First-principles data

Calculations on Cd2MgWO6 [P21/c] with r²SCAN yield an average distance from the Cd site to its 8 nearest neighbors of 2.484 Å.